LAK on r2SCAN geometries gives InN:C (P63mc, [C] = 2.0×10²¹ cm⁻³, 6.25% of In sites) (neutral dopant superlattice, lattice fixed at the undoped r2SCAN value, Cs site, without SOC) (remark: not checked against measurements; the host is distorted throughout the cell) a spectral weight kept by the unfolded band (at the Fermi surface) of 58 %, a share of the band on C (at the Fermi surface) of 4.5 % and a share of the band on the replaced atom before doping (at the Fermi surface) of 2.6 %. DFT-r2SCAN gives P-4m2 Si₃Ge with 7.5×10²⁰ Zn atoms/cm³ occupying 2.08% of the Si positions (ordered alloy host, neutral dopants in a periodic supercell, site with 2 Si and 2 Ge neighbors, lattice fixed at undoped r2SCAN values, C2v site, without spin-orbit coupling) (remark: not checked against measurements; another form is close in energy, and other methods may prefer it) a spectral weight kept by the unfolded band (at the Fermi surface) of 61 %, a share of the band on Zn (at the Fermi surface) of 9.5 % and a share of the band on the replaced atom before doping (at the Fermi surface) of 1.4 %.